Calculated properties

compound & space group & method & result \\
\hline
TaGe & F-43m, cubic & WC & N(E) within ~0.2 eV of EF 0.855 states/eV per atom; mean magnitude of the group velocity on the Fermi surface 3.672 10⁵ m/s \\
WCrN2 & P-6m2, hexagonal & DFT (LDA) & N(E) within ~0.2 eV of EF 0.784 states/eV per atom; mean magnitude of the group velocity on the Fermi surface 3.479 10⁵ m/s; largest single-site spin moment (m_max) 0.000 μ_B \\